First-principles data

Within r2SCAN, diamond (Fd-3m) with In_C defects at a concentration of 2.8×10²¹ cm⁻³ (site fraction 1.56%) (neutral impurities periodically arranged on sites of -43m symmetry, cell dimensions from r2SCAN for the undoped crystal) (remark: not checked against measurements) is found to have a mean nearest-neighbor distance of In of 1.894 Å, a displacement of In from the lattice site of 0.00 Å, a magnetic moment per dopant of 0.98 μB and a mean nearest-neighbor distance of the replaced atom in the undoped host of 1.541 Å.